Computed values

With rev-vdW-DF2//r²SCAN+rVV10, we obtain for the etch step (*Si)(*SiH)2Si• + CH3Cl(g) → (*Si)(*SiH)2SiCl + CH3(g) (the dangling bond taking Cl from CH3Cl) on Si(110), with one H on each top Si atom (1.25 nm² cell) (remark: not checked against measurements) an adsorption energy ΔE_ads of the unreacted species (more negative = more strongly bound) of -0.21 eV, a ΔE_rxn with reactants and products at infinite separation of -0.38 eV, a reaction energy from separated reactants to adsorbed products of -0.49 eV and an energy required to desorb the volatile reaction product of 0.11 eV.
With r²SCAN+rVV10, we obtain for the reaction Si3H8(g) → Si3H7* + H* (dissociative adsorption) at the two atoms of one dimer (bare Ge and bare Ge) on clean Ge(001) 2×1 (2.56 nm² surface cell) (remark: not checked against measurements) an E_ads of the unreacted molecule (negative = bound) of -0.75 eV and a product energy referenced to the separated reactants of -1.97 eV.
With HSE06-D3(BJ)//r²SCAN+rVV10, we obtain for the etch step (*CH2)SiF(CH3)2 + HCl(g) → *CH3 + SiClF(CH3)2(g) (HCl breaking the last Si-C back bond) on OH-terminated SiO₂(101) (α-cristobalite, single silanols, 4.9 OH nm⁻²) (1.63 nm² surface cell) (remark: not checked against measurements) an adsorption energy ΔE_ads of the unreacted species (more negative = more strongly bound) of -0.41 eV, a ΔE_rxn with reactants and products at infinite separation of -0.58 eV, a reaction energy from separated reactants to adsorbed products of -1.05 eV and an energy required to desorb the volatile reaction product of 0.48 eV.
With RPBE//r²SCAN+rVV10, we obtain for the reaction SiH2(NEt2)2 → SiH2(NEt2)* + NEt2* (dissociative adsorption) on bare β-Si3N4(0001) (1.50 nm² supercell) (remark: not checked against measurements; that state lies past the path's highest saddle) a binding energy of the reactant to the surface (negative if bound) of -1.74 eV.